Simulation summary

Mo<sub>3</sub>CrAl<sub>2</sub>C<sub>2</sub> [P3m1], shear strain of +6.75% between the [1-100] and [11-20] directions
functional: SevenNet-0 (machine-learned potential)
strain energy: 10.90 meV/atom
shear stress: 3.985 GPa